Q: What does PBEsol give for a freestanding sheet of SnPbCl4 (+4% uniaxial strain along the shortest lattice vector)?
A: The E_strain is 3.210 meV/atom and the in-plane uniaxial stress (+ tensile, − compressive) is 0.630 N/m.

Q: What does GFN1-xTB (tight binding) give for ordered In0.5Al0.5P0.5As0.5 [P3m1, no. 156] ((0001) in-plane biaxial strain of +0.5%)?
A: The E_strain is 0.363 meV/atom and the direction-averaged in-plane stress σip (positive for tension) is 0.632 GPa.

Task: estimate the SevenNet-0 (machine-learned potential) result for TiVCN [P4/mmm, no. 123] (shear strain of +2.4% between the [001] and [110] directions).
Answer: E_strain 1.485 meV/atom and tangential stress 2.083 GPa

Task: estimate the PBE result for Li2TiWO6 [R3] (-2.4% uniaxial strain along [0001]).
Answer: E_strain 3.868 meV/atom and axial stress under uniaxial loading (tensile positive) -4.740 GPa

Task: estimate the EAM (force field) result for ordered W0.5Mo0.5 [Ama2, no. 40] ((010) in-plane biaxial strain of +3.6%).
Answer: E_strain 58.41 meV/atom and direction-averaged in-plane stress σip (positive for tension) 15.38 GPa

Q: What does r²SCAN give for Al2In4As5Sb [Cm, no. 8] ((100) biaxial strain, ε∥ = +2%, ε⊥ = 0)?
A: The E_strain is 9.420 meV/atom and the direction-averaged in-plane stress σip (positive for tension) is 2.647 GPa.

Q: What does SevenNet-0 (machine-learned potential) give for ordered NbAs0.5P0.5 [Imm2, no. 44] (uniaxial [001] strain of +1%)?
A: The E_strain is 0.635 meV/atom and the axial stress under uniaxial loading (tensile positive) is 1.175 GPa.

Task: estimate the PBE result for layered perovskite distrontium ruthenate [I4/mmm, no. 139] ((001) biaxial strain, ε∥ = -2.4%, ε⊥ = 0) (remark: doubtful).
Answer: E_strain 19.98 meV/atom

Task: estimate the MEAM (force field) result for NiPd [R-3m, no. 166] ((0001) in-plane biaxial strain of -1%).
Answer: E_strain 2.957 meV/atom and direction-averaged in-plane stress σip (positive for tension) -3.708 GPa

Task: estimate the PBEsol result for SnTi2Pb3O9 [Pm, no. 6] ((001) in-plane biaxial strain of -1%).
Answer: E_strain 2.272 meV/atom and direction-averaged in-plane stress σip (positive for tension) -2.587 GPa

Q: What does PET-OMat-S (machine-learned potential) give for a freestanding sheet of SnVS4 (biaxial in-plane strain ε = +1.5%)?
A: The E_strain is 4.126 meV/atom and the mean in-plane 2D stress (positive = tensile) is 1.170 N/m.

Task: estimate the PBEsol result for MoW2O9 [Cmmm, no. 65] ((001) in-plane biaxial strain of +2%).
Answer: E_strain 15.39 meV/atom and direction-averaged in-plane stress σip (positive for tension) 8.579 GPa